MnPt5Zn4 [No. 123]
functional: rVV10
C13: 140.4 GPa
C33: 201.8 GPa
C44: 73.16 GPa
highest spin magnetic moment among all atomic sites: 3.848 μB
magnetocrystalline anisotropy K per atom (K > 0 for an easy axis): 0.184 meV/atom
volumetric magnetocrystalline anisotropy Kmc (positive for easy axis, negative for easy plane): 1.965 MJ/m³

CaNi2AlGa [No. 119]
functional: DFT-PBEsol
mean density of states in a window of roughly ±0.2 eV centred on EF: 0.583 states/eV per atom

NaCaIrH6 [No. 129], (001) in-plane biaxial strain of +1.6%
functional: mBJ
average electron effective mass: 0.71 m₀

C4H10N2O2 [Pnma]
functional: HSE06+D3
calculated Eg^dir: 6.172 eV
hole effective mass mh* harmonically averaged over directions: 3.446 m₀

ZrHf2Zn3 [P4/mmm]
functional: DFT-HSE06
calculated band gap Eg: 0.0 eV

PtCu5Ti4 [P3m1]
functional: DFT-PBEsol
volume: 14 Å³/atom

C3H3IO2 [No. 64], at p = 1 GPa
functional: r2SCAN+D3(BJ)
calculated band gap Eg: 2.7 eV

BaPd4O8 [No. 166]
functional: DFT-PBEsol
remark: doubtful: a missing or small moment may come from starting with too little spin, or none
mean density of states in a window of roughly ±0.4 eV centred on EF: 0.824 states/eV per atom

SrTa2P2O11 [No. 8]
functional: DFT-HSE06
calculated band gap Eg: 4.5 eV

CuMnO2 [P-1], +2% biaxial strain in the (001) plane, other dimensions held
functional: DFT (LDA)
net magnetic moment μ: 0.0 Bohr magnetons per atom

WCrNi6 [No. 25], ε_[010] = +1%, uniaxial
functional: DFT-PBEsol
volume: 11 Å³/atom

chalcopyrite silver aluminum selenide, ε_[001] = -1%, uniaxial
functional: WC
strain energy: 0.221 meV/atom
σ_uniaxial (tensile > 0): -0.286 GPa

C2H4O2SSe [No. 7]
functional: DFT (LDA)
calculated Eg^dir: 3.028 eV

Sn2PtS3Se3 [No. 156], ε_[1-100] = -1%, uniaxial
functional: r2SCAN+D3(BJ)
strain energy: 0.925 meV/atom
σ_uniaxial (tensile > 0): -1.262 GPa

Ba2CaCu2Tl2O8 [No. 139], at p = 12 GPa
functional: DFT-PBEsol
calculated band gap Eg: 0.0 eV

K2NaLaF6 [No. 87], (001) in-plane biaxial strain of +0.75%
functional: DFT-HSE06
calculated Eg^dir: 8.309 eV